DFT results

The gallium–magnesium complex (Ga_Al–Mg_Al) in 2H-aluminum nitride (charge 0, spin 1/2, about Cs symmetry, nucleus: Al with 4 N at 1.88 to 1.89 Å, 2.89 Å from the atom with the most spin) was studied in DFT-HSE06, where its quadrupole coupling eQVzz/h of ²⁷Al equals 1.29 MHz, its field-gradient asymmetry η equals 0.42, its net spin on the atom (in its Voronoi cell) equals -0.005 electrons, its net p spin on the atom (in its PAW sphere) equals -0.002 electrons and its net d spin on the atom (in its PAW sphere) equals -0.001 electrons.